| formula | space group | system | functional | remark | average rate of phonon scattering by defects at 2 THz [ns⁻¹] | average rate of phonon scattering by defects at 3 THz [ns⁻¹] | average rate of phonon scattering by defects at 4 THz [ns⁻¹] | average rate of phonon scattering by defects at 6 THz [ns⁻¹] | average rate of phonon scattering by defects at 8 THz [ns⁻¹] | average rate of phonon scattering by defects at 12 THz [ns⁻¹] |
|---|---|---|---|---|---|---|---|---|---|---|
| 4H-SiC | P63mc | S on C's site, 4H polytype, hexagonal (h) C site, charge +2, no free-carrier scattering, 1e20 defects/cm³ | r2SCAN + T-matrix and Boltzmann transport | this method missed its lab check on dopants that give free carriers; the defect's scattering is probably a little low | 0.068 | 0.38 | 1.4 | 19 | 140 | 62 |